DFT results

Ca2PF (Pmmn), +1% biaxial strain in the (001) plane
functional: rVV10
total energy per atom referenced to zero strain: 1.282 meV per atom
mean in-plane stress (negative in compression): 1.029 GPa

Zr6In2N (Fm-3m)
functional: DFT-r2SCAN
formation energy: -0.65 eV atom⁻¹

Al4BAs5 (R3m, rhombohedral)
functional: DFT-r2SCAN
lowest zone-centre optic mode frequency (negative when imaginary): 55.02 cm⁻¹

BaSrMgWO6 (F-43m), at 2.5 GPa
functional: DFT-PBEsol
remark: without LO-TO splitting
maximum zone-center phonon frequency (no LO-TO splitting): 847 cm⁻¹

Ti-Pt compound TiPt2 (I4/mmm, tetragonal)
functional: PET-OMat-S (machine-learned potential)
volume: 15.8 Å³ per atom

LiInSSe (I2_12_12_1, orthorhombic)
functional: SCAN+rVV10
directional harmonic mean hole mass ⟨1/mh*⟩⁻¹: 0.525 mₑ

K2NaSbS2Se2 (Fmm2, orthorhombic)
functional: HSE12s
theoretical VBM–CBM gap: 2.67 eV

Na2CuAs (Cmcm)
functional: DFT-r2SCAN
volume: 20.7 Å³ per atom